| Compound | System | Functional | Remark | Result |
|---|---|---|---|---|
| the aqueous cleavage of the Si-N bond of Si(NHSiH3)(OH)2-NHSiH3 (a cluster model of silicon nitride) by water | 3 further explicit waters, in pure water, associative path | ωB97M-V/C-PCM//B3LYP-D4 | this method missed its lab check; the change with temperature is unreliable; ωB97M-V's Si-N barriers are far below those from measured etch rates | log10 of the Eyring rate per bond in s⁻¹ (80 °C, in pure water) -3.5; log10 of the Eyring rate per bond in s⁻¹ (160 °C, in pure water) -2.5 |
| the aqueous oxidation of the Si-Ge bond of SiH2(GeH3)-GeH3 (a cluster model of SiGe) by ClO⁻ | 3 further explicit waters, etchant at 1 mol/L, multistep oxidation | LC-ωPBE-D3(BJ)/SMD//B3LYP-D4 | this method missed its lab check; the change with temperature is unreliable; ωB97M-V's barriers for Ge and SiGe are far above those from measured etch rates | log10 of the Eyring rate per bond in s⁻¹ (80 °C, 1 mol/L of etchant) -1.2 |